DFT results

[HSE06] Ge on Ga's site with added H near the interface of Al2O3 on cation-terminated In0.5Ga0.5As(001), 3.6 Å into the In0.5Ga0.5As from interface 1, the upper cation-terminated (001) face of In0.5Ga0.5As against Al2O3 (remark: one site in one model; this method missed its lab check): isotropic As-75 hyperfine coupling constant of the atom with the largest spin density, charge state +1 = 181.1 MHz